At the r²SCAN level, In<sub>3</sub>Ga<sub>2</sub>As<sub>4</sub>Bi (No. 160) (remark: without LO-TO splitting) shows a highest Γ-point phonon frequency of 242 cm⁻¹. According to r²SCAN, Ni<sub>3</sub>In<sub>2</sub>Se<sub>2</sub> (No. 166) (remark: without LO-TO splitting) has a highest Γ-point phonon frequency of 335 cm⁻¹. According to rVV10, NbOCl<sub>2</sub>Br (No. 12) (at 4 GPa) (remark: without LO-TO splitting) has a highest Γ-point phonon frequency of 407 cm⁻¹. According to SevenNet-l3i5+D3(BJ) (machine-learned potential), CsAgO<sub>2</sub> (No. 15) (remark: without LO-TO splitting) has a highest Γ-point phonon frequency of 571 cm⁻¹. At the SevenNet-0+D3(BJ) (machine-learned potential) level, In3GaSe3S (Cm) (+1.5% uniaxial strain along [001]) (remark: without LO-TO splitting) shows a highest Γ-point phonon frequency of 265 cm⁻¹. According to PBEsol, Mo<sub>3</sub>Ru<sub>4</sub>Al (No. 65) (remark: without LO-TO splitting) has a highest Γ-point phonon frequency of 357 cm⁻¹. According to PBEsol, Zr<sub>2</sub>TaB<sub>6</sub> (No. 191) (remark: without LO-TO splitting) has a highest Γ-point phonon frequency of 827 cm⁻¹. At the HSE06+D3 level, GaCl (gallium monochloride) (No. 12) (+1.2% shear strain between [100] and [010]) (remark: without LO-TO splitting) shows a highest Γ-point phonon frequency of 321 cm⁻¹. At the PBEsol level, SrMg<sub>2</sub>Ti<sub>2</sub>O<sub>7</sub> (No. 44) (-3% uniaxial strain along [100], other dimensions held) (remark: without LO-TO splitting) shows a highest Γ-point phonon frequency of 790 cm⁻¹. According to HSE06, monoclinic Sn₂Pb₂SeSTe₂ (Pm) (remark: without LO-TO splitting) has a highest Γ-point phonon frequency of 178 cm⁻¹. At the SevenNet-l3i5 (machine-learned potential) level, LiZrRhSn (No. 216) (remark: without LO-TO splitting) shows a highest Γ-point phonon frequency of 342 cm⁻¹. At the r²SCAN level, Mg<sub>3</sub>CdS<sub>4</sub> (No. 215) (-2.25% uniaxial strain along [001]) (remark: without LO-TO splitting) shows a highest Γ-point phonon frequency of 347 cm⁻¹.